When Ag-site Mg at the (111) ISF in Ag (Fm-3m, No. 225) is calculated with r²SCAN (VASP) (remark: this method missed its lab check; no larger than its uncertainty), the change in fault energy per 1% of sites, estimated for a dilute random solid solution is -0.3 mJ/m². We ran r2SCAN on an excess Rh atom in non-crystalline Ru80P20 (relaxed from the largest voids, mean over sites) (remark: a learned potential made the glass) and found that its Bader charge of Rh at its equilibrium site is -0.16 e, its volume of the Bader basin of Rh at its resting site is 14.0 Å³, its magnetic moment of Rh at rest is 0.0 Bohr magnetons and its nearest-neighbour distance from Rh at its equilibrium position is 2.34 Å. When the reaction O-H* + MoO2Cl2 → O-MoO2Cl* + HCl (first ligand exchange) on Si(111), with one OH on each top Si atom (1.15 nm² cell) is calculated with RPBE//r²SCAN+rVV10 (remark: r2SCAN+rVV10 missed its lab check on barriers), the activation barrier from the adsorbed state is 0.83 eV, the energy of the transition state above the separated reactants is 1.07 eV, the activation energy of the reverse reaction starting from the adsorbed products is 0.72 eV and the overall reaction barrier, maximum energy rise from any state to a subsequent state, including product desorption is 1.07 eV. When atomic hydrogen adsorbed as a layer on Al/Sc-terminated Al3Sc(111) (1.16 nm² cell) is calculated with rev-vdW-DF2, the average net Bader charge on each adsorbate at 23.2 nm^-2 is -0.76 e. When the metal with the most spin at an O vacancy holding one H (charge 0; with one electron trapped on metals) in amorphous InGaZnO4 of low density (4.75 g/cm³) is calculated with r2SCAN (remark: not checked against measurements; a learned potential made the glass; this method's Ga and In couplings were 30 to 70% too small in two measured radicals; the isotropic part lacks core polarization; such forms are almost never the stable ones; some sites may ionize in a larger cell), the isotropic ¹¹⁵In hyperfine coupling (mean over 9 sites where that is In) is 5973 MHz, the ¹¹⁵In contact hyperfine constant (min over sites where that atom is In, N = 9) is 4287 MHz, the ¹¹⁵In contact hyperfine constant (max over sites where that atom is In, N = 9) is 7816 MHz, the scatter (1σ) of the isotropic ¹¹⁵In hyperfine coupling (over 9 sites where that is In) is 1269 MHz, the isotropic ¹¹⁵In hyperfine coupling (mean over the 4 sites where it's bonded to 3 O) is 6520 MHz and the isotropic ¹¹⁵In hyperfine coupling (mean over the 3 sites where it's bonded to 4 O) is 5606 MHz. When H2O adsorbed on a full inhibitor layer of ethanol (bound by EtOH + OH* → C2H5O* + H2O; 3.4 per nm²) on a-SiO2 with a surface OH coverage of 4.1 per nm² (1.45 nm² cell) is calculated with r²SCAN+rVV10 (remark: one patch of a glass that a learned potential made; the slab has a lower form), the closest approach of the molecule's O to any surface H atom is 1.69 Å, the closest approach of the molecule's H to any surface O atom is 1.85 Å and the Bader net charge of the adsorbate is 0.00 e. We ran HISS on an O vacancy with added H near the interface of amorphous SiO2 on amorphous InGaZnO4 (model 2) (3.2 Å into the amorphous InGaZnO4 from interface 1) (remark: one site in one model; a nearby site is lower; a lower state of another sort isn't counted; a lower structure may be missing; the passivant doesn't stay bonded at the defect; includes a wider rearrangement of the stack; not checked against measurements) and found that its H binding energy at fixed charge state q = +2 (free-atom reference, positive = bound) is 2.92 eV. When an In atom (bonded to 6 O; 3.63 Å from the defect) at interstitial H (charge -1; as a hydroxyl; nearest metals Zn at 2.4 Å, Zn at 2.5 Å, In at 2.6 Å, In at 2.6 Å and In at 2.8 Å) in indium zinc oxide (amorphous, 1 In per 2 Zn) is calculated with r2SCAN (remark: such values missed their lab check, which had only other elements; a learned potential made the glass; it may ionize in a larger cell; metals trap two of the electrons, and in HSE06 such forms are almost never as stable as charge +1; includes a lasting rearrangement of the glass), the ¹¹⁵In NMR quadrupolar coupling parameter C_Q is -144 MHz and the EFG asymmetry parameter η is 0.30. We ran r²SCAN+rVV10 on non-polar orthorhombic (Pbcn) Hf0.5Zr0.5O2 with Al on 3.12% of the cation sites and Ta on 3.12% of the cation sites (stress-free, one quasi-random Hf15Zr15AlTaO64 cell) (remark: not checked against measurements) and found that its smallest pseudocubic lattice constant is 4.934 Å, its intermediate axis length of the pseudocubic unit cell is 5.179 Å and its longest pseudocubic lattice parameter is 5.659 Å. We ran scalar-relativistic MP2 on an isolated system of one neutral indium atom and one neutral bismuth atom (lowest electronic state found, relative to the separate atoms) (remark: not checked against measurements; lacks spin-orbit coupling, which matters here) and found that its potential energy of interaction with the atoms 1.2 Å apart is 145.9 eV, its potential energy of interaction with the atoms 1.3 Å apart is 93.76 eV, its potential energy of interaction with the atoms 1.4 Å apart is 60.56 eV, its potential energy of interaction with the atoms 1.5 Å apart is 39.19 eV, its potential energy of interaction with the atoms 1.6 Å apart is 25.27 eV and its potential energy of interaction with the atoms 1.8 Å apart is 10.05 eV. When the aqueous equilibrium [Cu(H2O)4]⁺ + C2F3O2⁻ ⇌ [Cu(C2F3O2)(H2O)3] + H2O (ligand, in any protonation state: trifluoroacetate) is calculated with ωB97M-V/SMD//B3LYP-D4 with 12 explicit outer waters plus a DLPNO-CCSD(T) correction found without them (remark: the same calculation in ωB97M-V/SMD missed its lab check; the method's mean absolute error on like measurements is 2.3 log units), the log K for binding at 25 °C is 0.1. When a silicon-site vacancy in zinc-blende SiGe (F-43m, No. 216) (an ordered alloy, charge -3, spin 1/2, about C2v symmetry) is calculated with HSE06, the sum of Ge atomic spin populations is 0.61 electrons and the sum of Si atomic spin populations is 0.39 electrons. When Yb-doped polar orthorhombic Hf0.5Zr0.5O2 (Pca2₁) with Yb on 6.25% of cation sites and charge-compensating vacancies on 1.56% of O sites (stress-free, one quasi-random Hf15Zr15Yb2O63 cell) is calculated with r²SCAN+rVV10, the Born effective charge Z* of Yb (average) is 3.88 e, the Born effective charge Z* of Hf (average) is 5.21 e, the Born effective charge Z* of Zr (average) is 5.29 e and the Born effective charge Z* of O (average) is -2.63 e. We ran HSE06 on P42/nmc-phase ZrO2 whose cation sites are 18.8% Er and whose O sites are 4.69% vacant, the vacancies compensating the dopant (stress-free, one quasi-random Zr26Er6O61 cell) (remark: not checked against measurements; the tetragonal cell is distorted, and is tetragonal only on average; nearer to cubic than to tetragonal) and found that its smallest pseudocubic lattice constant is 5.139 Å, its intermediate axis length of the pseudocubic unit cell is 5.141 Å and its longest pseudocubic lattice parameter is 5.145 Å. We ran DD-PBE0 on HSE06 geometries on nickel in an interstitial position in wurtzite GaN (P6_3mc, No. 186) (charge +2, spin 1, about C3v symmetry, nucleus: Ni with 6 N at 2.08 to 2.33 Å and 6 Ga at 2.29 to 2.63 Å, part of the defect and with the most spin) and found that its atomic spin population (Voronoi partitioning) is 1.464 electrons. When an O atom (bonded to 3 Ga; 2.74 Å from the defect) at an O vacancy (charge 0; the missing O was bonded to 1 In and 2 Ga; nearest metals Ga at 1.6 Å, In at 1.6 Å, Ga at 2.7 Å, Ga at 3.0 Å and In at 3.2 Å) in indium gallium oxide (amorphous, 1 In per 1 Ga) is calculated with LAK on r²SCAN geometries (remark: such values missed their lab check; a learned potential made the glass), the C_Q (e²qQ/h) of ¹⁷O is 5.72 MHz. We ran LAK + defect scattering theory on substitutional cadmium in Al (Fm-3m, No. 225) and found that its Δρ0/c in the dilute limit is 0.608 μΩ cm per at.%. We ran r²SCAN-D4/SMD//B3LYP-D4 on the aqueous cleavage of the Si-O bond of Si(OSiH3)F2-OSiH3 (a cluster model of SiO2) by water (helped by HF) (3 further explicit waters, etchant at 1 mol/L, a second alternative to the lowest path found, associative path) (remark: this method missed its lab check) and found that its free energy of activation ΔG_act (25 °C, max. rise from reactants or any prior minimum) is 55.5 kJ mol⁻¹. When H interstitial (H_i) near the interface, o-Hf0.5Zr0.5O2(100) on a-SiO2 (4.1 Å into the orthorhombic Hf0.5Zr0.5O2 from interface 1, bonded to 1 O at charge +1, bonded to 1 Hf + 1 Zr at charge -1) is calculated with HSE06 (remark: one site in one model; this method missed its lab check), the (+1/-1) charge transition level above the VBM of orthorhombic Hf0.5Zr0.5O2 is 3.91 eV, the transition level below conduction band of orthorhombic Hf0.5Zr0.5O2 (+1/-1) is 1.66 eV, the +1/-1 CTL referenced to the VBM of amorphous SiO2 is 4.53 eV and the Ec − E(+1/-1), amorphous SiO2 is 2.94 eV. We ran RPBE on the Σ31 (651)[-111] symmetric tilt grain boundary in bcc Nb (remark: not checked against measurements; may depend on the cell's size) and found that its work of separation into two free surfaces is 3.31 J m⁻². When carbon substituting for oxygen neighboring silicon substituting for aluminum in corundum (Al2O3) (charge -1, C1 symmetry, local vibrational mode: the highest of 2, mainly a stretch of Si-C) is calculated with HSE06 at r²SCAN's lattice (remark: its lab check passed, but had no case like this), the ν_harm is 1125 cm⁻¹. We ran r2SCAN on H migration by the interstitial mechanism in zinc-blende ZnSe (F-43m) (path: the lowest for long-range travel, charge +1) (remark: it may have changed its form; not checked against measurements) and found that its activation energy for migration in the most favorable orientation, (001) biaxial strain of -2% is 0.435 eV. We ran harmonic transition-state theory on RPBE//rev-vdW-DF2 on the reaction Me-amd* → CH3CNCH3* + CH3N* on Si-terminated IrSi(011) (axes b < a < c) (Me-amd: N,N'-dimethylacetamidinate) and found that its lg(k_fwd/s⁻¹) at 200 °C is -0.7, its lg(k_fwd/s⁻¹) at 300 °C is 1.6, its lg(k_fwd/s⁻¹) at 400 °C is 3.3 and its log10 of the backward rate constant in site⁻¹ s⁻¹ at 300 °C and unit coverages is 8.6. We ran HISS on strontium substituting for hafnium neighboring hydrogen in an interstitial position in monoclinic HfO2 (P2_1/c, No. 14) (net spin 1 μB at charge -2 and 0 μB at charge -3) (remark: one charge is never the lowest (negative U); the pair isn't bound at some charges) and found that its generalised configuration coordinate offset ΔQ between the -2 and -3 charge states is 4.82 amu^½ Å and its largest shift in atomic position between the relaxed -2 and -3 charge states is 0.62 Å. When SrSn3 (R-3m) (r2SCAN structure) is calculated with PBEsol + Boltzmann transport with a constant mean free path (remark: the same calculation in r2SCAN missed its lab check), the Hall carrier concentration nH at 295 K (from the magnitude of the mean RH) is 1.10 ×10²² cm⁻³ and the Hall mobility μH at 295 K per nanometer of mean free path is 2.16 cm²/Vs. When GaN (wurtzite), In content 16.7% of cation sites ((0001) film at 0% biaxial strain, one quasi-random Ga40In8N48 cell, single domain) is calculated with LDA (remark: not checked against measurements), the second-order elastic constant C11 is 334 GPa, the second-order elastic constant C12 is 134 GPa, the second-order elastic constant C13 is 102 GPa, the second-order elastic constant C33 is 369 GPa and the second-order elastic constant C44 is 86 GPa. We ran r²SCAN+rVV10 on a neutral Sb atom on Si's site in clean Si(001)-2×1, calculated in a cell of four dimers (1.18 nm² cell) (remark: this method missed its lab check) and found that its segregation energy from the ninth to the top atomic layer, negative if favourable is -1.76 eV, its segregation energy from layer 9 to layer 2, negative if favorable is -0.60 eV, its layer-9-to-layer-3 segregation energy, inter-row position, negative values favour segregation is -0.51 eV, its energy of the atom in the third layer under a dimer row relative to the ninth layer is -0.31 eV, its segregation energy to the 4th atomic layer from the 9th, between the dimer rows (negative = energetically favored) is -0.46 eV and its segregation energy to the 4th atomic layer from the 9th, under a dimer row (negative = energetically favored) is -0.40 eV. We ran r2SCAN on an O atom (neighbours Ga at 1.80 Å (which has 4 O), Ga at 1.87 Å (3 O), Ga at 2.23 Å (5 O); 2.91 Å from the defect) at an O vacancy (charge +1; the missing O was bonded to 3 Ga; nearest metals Ga at 1.9 Å, Ga at 2.2 Å, Ga at 2.3 Å, Ga at 3.3 Å and Ga at 3.4 Å) in amorphous form of Ga2O3 (remark: a learned potential made the glass; this form is never the stable one in HSE06) and found that its site-projected s spin magnetisation (PAW sphere) is 0.006 electrons and its p component of the local spin magnetization in the PAW sphere is 0.086 electrons. When the breakup of surface-bound HCHO into surface-bound CH2 and O fragments on (021)-oriented, Si-terminated C49 TiSi2 (crystal axes chosen so that a < c < b) is calculated with optB88-vdW//rev-vdW-DF2 (remark: the same calculation in rev-vdW-DF2 missed its lab check; the surface itself rearranges), the activation energy from the adsorbed reactant is 0.58 eV. We ran LAK on r²SCAN geometries on a Ga atom (bonded to 4 O; 3.91 Å from the defect) at an O vacancy (charge +2; the missing O was bonded to 1 In, 1 Ga and 1 Zn; nearest metals Zn at 2.1 Å, Ga at 2.7 Å, In at 2.9 Å, Zn at 3.4 Å and Ga at 3.5 Å) in amorphous mixed oxide of indium, gallium and zinc in the atomic proportions 1:2:1 (remark: such values missed their lab check; a learned potential made the glass; includes a lasting rearrangement of the glass) and found that its nuclear quadrupole coupling constant C_Q of ⁷¹Ga is -17.1 MHz. When carbon substituting for oxygen neighboring nitrogen substituting for oxygen in HfZrO4 (Pc, No. 7) (polar orthorhombic phase, Hf and Zr in alternate (001) planes, charge +1, at a 4-fold site of O, C1 symmetry, local vibrational mode: the only one, mainly a stretch of N-C) is calculated with r2SCAN, the fraction of the mode's kinetic energy localized on the defect's C atom is 0.54 and the fraction of the mode's kinetic energy localized on the defect's N atom is 0.46. We ran r²SCAN+rVV10 on wurtzite AlN with Zn on 8.33% of the cation sites and Zr on 8.33% of the cation sites (stress-free, one quasi-random Al40Zn4Zr4N48 cell) and found that its average QTAIM atomic charge of Al is 2.50 e, its average QTAIM atomic charge of Zn is 1.09 e, its average QTAIM atomic charge of Zr is 2.29 e and its average QTAIM atomic charge of N is -2.36 e.